Cl diffusion along the coincidence interface of Cu(111) with N-terminated wurtzite AlN(000-1) (near-coincidence 13:9 cell, rotated through 13.9°, AlN layer under -2.2% and -2.2% in-plane strain) was studied in DFT-PBEsol (remark: the same calculation in r2SCAN missed its lab check; an idealized interface; the cell's two interfaces act on each other across the thin layer), where its activation energy for migration of the Cl–vacancy pair on Cu sites along [1̄01] equals 1.18 eV, its activation energy for migration of the Cl–vacancy pair on Cu sites along [12̄1] equals 1.18 eV, its barrier to chlorine migration by an interstitial or interstitialcy mechanism along [1̄01] equals 0.80 eV and its barrier to chlorine migration by an interstitial or interstitialcy mechanism along [12̄1] equals 0.80 eV.